Within PBE0-D3(BJ)//ωB97X-D3(BJ), gaseous V(NtBu)I3 (name: (tert-butylimido)triiodovanadium) (remark: not checked against measurements; the double hybrid and the other functionals disagree) is found to have an adiabatic electron affinity (AEA) of 3.13 eV.

Within r²SCAN-D4//ωB97X-D3(BJ), gaseous GaMe2(iPr-amd) (name: (N,N'-diisopropylacetamidinato)dimethylgallium) (remark: not checked against measurements; the ion is at best metastable; a dipole-bound anion wouldn't show in this basis) is found to have an adiabatic electron affinity (AEA) of -0.67 eV.

Within r²SCAN-D4//ωB97X-D3(BJ), gaseous CoCp(thf) (name: (cyclopentadienyl)(tetrahydrofuran)cobalt) (remark: not checked against measurements; the ion is at best metastable; a dipole-bound anion wouldn't show in this basis) is found to have an adiabatic EA (anion relaxes to weakly associated fragments) of -0.14 eV.

Within PBE0-D3(BJ)//ωB97X-D3(BJ), gaseous MgCp(NHtBu) (name: (tert-butylamido)(cyclopentadienyl)magnesium) (remark: not checked against measurements; the ion is at best metastable) is found to have an adiabatic electron affinity (AEA) of 0.03 eV and a first VDE of the corresponding monoanion of 0.64 eV.

Within ωB97M-V//ωB97X-D3(BJ), gaseous Cr(CO)3(SMe2) (name: tricarbonyl(dimethyl sulfide)chromium) (remark: not checked against measurements) is found to have an adiabatic electron affinity (AEA) of 0.84 eV.

Within CCSD(T)//ωB97X-D3(BJ), gaseous TaOF (name: fluorooxotantalum) (remark: not checked against measurements; lacks much of the ion's spin-orbit lowering) is found to have an adiabatic electron affinity (AEA) of 1.69 eV.

Within r²SCAN-D4//ωB97X-D3(BJ), gaseous CrCp (name: (cyclopentadienyl)chromium) is found to have an adiabatic electron affinity (AEA) of 1.11 eV.

Within ωB97M-V//ωB97X-D3(BJ), gaseous MnH2 (name: manganese dihydride) is found to have an adiabatic electron affinity (AEA) of 0.54 eV.

gaseous SnH2(CO) (name: carbonyldihydridotin) was studied in B2GP-PLYP-D3(BJ)//ωB97X-D3(BJ) (remark: not checked against measurements), where its adiabatic EA (anion relaxes to weakly associated fragments) equals 0.74 eV and its anion VDE (anion is a weakly bound complex of fragments) equals 1.18 eV.

Within B2GP-PLYP-D3(BJ)//ωB97X-D3(BJ), gaseous CuCl (name: copper monochloride) (remark: this method's mean absolute error is over its lab check's limit) is found to have an adiabatic electron affinity (AEA) of 1.33 eV.

Within PBE0-D3(BJ)//ωB97X-D3(BJ), gaseous MoCl3(NCMe) (name: (acetonitrile)trichloromolybdenum) (remark: not checked against measurements; the ion may have a lower form) is found to have an adiabatic electron affinity (AEA) for forming the rearranged anion of 2.54 eV.

Within r²SCAN-D4//ωB97X-D3(BJ), gaseous Si(OMe)3(Me-amd) (name: (N,N'-dimethylacetamidinato)trimethoxysilane) (remark: not checked against measurements; the ion is at best metastable; a dipole-bound anion wouldn't show in this basis) is found to have an adiabatic electron affinity (AEA) of -0.38 eV.

Within ωB97M-V//ωB97X-D3(BJ), gaseous NbCl4(thf) (name: tetrachloro(tetrahydrofuran)niobium) (remark: not checked against measurements) is found to have an adiabatic electron affinity (AEA) of 2.24 eV.